Computed values

Crystal & Space group & Functional & Remark & Calculated electronic band gap [eV] \\
\hline
AgNb(AsO4)2 & P-3m1 & HSE06 & - & 3.89 \\
Y$_2$CrPt$_4$Ge$_3$ & #115 & HSE06 & - & 0.00 \\
TiCuGa & #63 & r²SCAN & - & 0.00 \\
FrYZnTe$_3$ & #63 & r²SCAN+rVV10 & - & 1.71 \\
CsGdCdS3 & Cmcm & HSE06 & - & 3.76 \\
Na$_2$LaPrS$_4$ & #10 & HSE06 & 4f levels left out & 3.14 \\
Mn6O7F5 & P1 & HSE06 & - & 1.05 \\
SrSn$_4$Se$_5$ & #71 & HSE06 & - & 0.43 \\
FeSe$_2$F$_2$ & #65 & HSE06 & - & 0.00 \\
Cs2VSeS2 & C2/m & HSE06 & - & 2.04 \\
LaAuOTe & #67 & HSE06 & - & 1.17 \\
Tl$_4$Y$_3$InS$_8$ & #166 & r²SCAN+rVV10 & - & 0.31 \\
K$_2$MnU$_2$S$_6$ & #12 & HSE06 & - & 2.09 \\
Rb$_3$Sc$_3$TiS$_8$ & #166 & r²SCAN+rVV10 & - & 1.24 \\
La$_2$MgGe$_3$ & #62 & r²SCAN & - & 0.00 \\
Mg7InGa5 & Imm2 & r²SCAN & - & 0.00 \\